Calculated properties

compound & space group & method & mean atomic volume [A^3/atom] \\
\hline
Mg$_3$Ir$_4$Al & Im$\bar{3}$m, No. 229 & PBEsol & 14 \\